Simulation summary

According to PET-OMat-S (machine-learned potential), the (110) surface of tetragonal Pt₃Pd₂ (space group No. 139) (3.9-Å-thick slab) has an E_surf of 1.77 J m-2.
At the rVV10 level, the point defect Cu_Sn in trigonal SnZrNb₂S₈ (space group No. 156) (substituted fraction x = 1/4) shows a density of states within about 0.4 eV of the Fermi energy of 0.455 states/eV per atom.
At the optPBE-vdW level, the (11-20) surface of trigonal B₄P₃As (space group No. 156) (8.1-Å-thick slab) (remark: doubtful: it includes the strain energy of another functional's geometry) shows an E_surf of 1.58 J m-2.
At the r²SCAN level, a neutral Bi vacancy in SrBi2O6 (space group P-31m) (27-atom cell, from the pure elements) shows a defect formation enthalpy ΔHf of 8.81 eV.
According to r²SCAN+D3(BJ)-ATM, the (100) surface of orthorhombic ZnO (space group No. 62) (19.8-Å-thick slab) has an ionization potential of 6.06 eV. As measured, ZnO (P63mc) has an ionisation energy of 7.82 eV (photothreshold).
At the HSE level, monoclinic Y₂Ni₈InSnAl₄ (space group No. 12) shows a density of states within about 0.4 eV of the Fermi energy of 0.473 states/eV per atom and an enthalpy of mixing ΔH_mix from the R-3m end members YNi₄SnAl₂ and YNi₄InAl₂ of 0.541 meV/atom.
At the GGA-PBEsol level, hexagonal Ca₂Pb₃As₃O₁₂Br (space group No. 176) shows a mass density of 6.124 g/cm³, an average distance from each atom to its closest neighbor of 1.936 Å, an a of 10.28 Å, a unit cell dimension c of 7.095 Å and an avg. distance from Br to its 14 NNs of 3.327 Å.
According to GGA-PBEsol, VAlO3 (space group P21/m) (remark: not the ground state) has a bulk elastic modulus of 131 GPa.